HSE06-D3(BJ) on r2SCAN+rVV10 geometries gives a single N atom on freestanding graphene with a pore formed by removing one C₆ ring and replacing the 6 edge atoms with O (remark: r2SCAN+rVV10 missed the one such barrier measured; bonds of the sheet break open; only between two bound sites, not for getting free; leaving the opening costs more; partly strain, at r2SCAN+rVV10's lattice constant) an energy barrier for passing through the sheet from the landing site of 0.45 eV and a permeation barrier from the most stable adsorption site of 1.47 eV.
r2SCAN+rVV10 predicts that Fe adatom on free-standing 1H-MoSe2 monolayer with a MoSe_6 vacancy, one Mo removed with all six nearest Se (remark: not checked against measurements; the empty opening is metastable; a trap on the path costs more to leave; assumes that the spin changes freely; leaving the opening costs more) has an energy barrier for passing through the monolayer from the landing site of 0.11 eV.
HSE06+rVV10 on r2SCAN+rVV10 geometries predicts that one Y adatom on free-standing monolayer 1H-MoS2 with one Mo replaced by Re (remark: not checked against measurements; a trap on the path costs more to leave) has an energy barrier for passing through the monolayer from the landing site of 3.04 eV.
HSE06+rVV10 on r2SCAN+rVV10 geometries gives Sc adatom on a free-standing 1T-PtSe2 monolayer with a nearest-neighbour Se divacancy across the layer, one vacancy in the top and one in the bottom face (remark: not checked against measurements; may not be converged; a trap on the path costs more to leave; leaving the opening costs more) an energy barrier for passing through the monolayer from the landing site of 0.31 eV.
HSE06+rVV10 on r2SCAN+rVV10 geometries gives one zirconium atom on free-standing monolayer 1H-WS2 with oxygen in place of one sulfur of the upper face (remark: not checked against measurements; assumes that the spin changes freely) an out-of-plane diffusion barrier across the sheet from the top side, from the landing site of 3.55 eV and a penetration barrier from below, relative to the landing site of 2.21 eV.
RPBE on r2SCAN+rVV10 geometries predicts that one Hf atom on free-standing monolayer 1T-TiS2 with one S vacancy in the upper face (remark: not checked against measurements; the atom pulls one of the sheet's from its place; a trap on the path costs more to leave; from below, a trap on the path costs more to leave) has an out-of-plane diffusion barrier across the sheet from the top side, from the landing site of 0.85 eV and a penetration barrier from below, relative to the landing site of 0.83 eV.
r2SCAN+rVV10 predicts that an individual C atom on a defect-free, free-standing trigonal prismatic (1H) WS2 monolayer (remark: r2SCAN+rVV10 missed the one such barrier measured; a trap on the path costs more to leave; the top is a crossing of two spin states, not a saddle) has an energy barrier for passing through the sheet from the landing site of 0.97 eV.
RPBE on r2SCAN+rVV10 geometries gives lone Cs adatom on a suspended 1H-MoS2 sheet, one layer thick, with a 21.8° tilt boundary of pentagons and heptagons with S-S bonds (remark: not checked against measurements) an energy barrier for passing through the monolayer from the landing site of 10.26 eV.
r2SCAN+rVV10 predicts that one Pt atom on unsupported 1H-MoS2 monolayer at 4% biaxial tensile strain with a closest pair of S vacancies split between the two faces (remark: not checked against measurements; may not be converged; leaving the opening costs more) has an energy barrier for passing through the monolayer from the landing site of 0.34 eV.
r2SCAN+rVV10 predicts that one C atom on free-standing graphene with a divacancy (remark: r2SCAN+rVV10 missed the one such barrier measured; a lower site may be missing; the atom falls into the opening, which then holds it; leaving the opening costs more; changing places with one of the sheet's atoms may be far easier) has an energy barrier for passing through the sheet from the landing site of 0.00 eV.
HSE06+rVV10 on r2SCAN+rVV10 geometries predicts that one Sc atom on free-standing monolayer 1T-HfSe2 with one Se vacancy in the upper face (remark: not checked against measurements; may not be converged) has an out-of-plane diffusion barrier across the sheet from the top side, from the landing site of 2.08 eV and a penetration barrier from below, relative to the landing site of 2.05 eV.
HSE06+rVV10 on r2SCAN+rVV10 geometries gives a single Re atom on free-standing graphene with a double vacancy in its 555-777 reconstruction (remark: not checked against measurements) an energy barrier for passing through the monolayer from the landing site of 1.76 eV.
r2SCAN+rVV10 predicts that one Nb atom on free-standing monolayer 1T-SnS2 with one S vacancy in the upper face (remark: not checked against measurements; may not be converged; a trap on the path costs more to leave; from below, a trap on the path costs more to leave) has an out-of-plane diffusion barrier across the sheet from the top side, from the landing site of 0.29 eV and a penetration barrier from below, relative to the landing site of 1.12 eV.
HSE06+rVV10 on r2SCAN+rVV10 geometries gives Cd adatom on a free-standing 1T-SnS2 monolayer with a nearest-neighbour S divacancy across the layer, one vacancy in the top and one in the bottom face (remark: not checked against measurements) an energy barrier for passing through the monolayer from the landing site of 0.61 eV.
RPBE on r2SCAN+rVV10 geometries gives one Pb atom on free-standing nanoporous graphene with a F-terminated one-ring pore (6 C atoms removed, 6 rim atoms each bonded to one F) (remark: not checked against measurements; a trap on the path costs more to leave) an energy barrier for passing through the monolayer from the landing site of 0.78 eV.
RPBE on r2SCAN+rVV10 geometries gives single Cd atom on freestanding 1H-phase WSe2 monolayer with both Se atoms removed from each of two neighbouring columns (remark: not checked against measurements) an energy barrier for passing through the monolayer from the landing site of 0.46 eV and an energy barrier for passing through the monolayer from its lowest-energy site of 0.54 eV.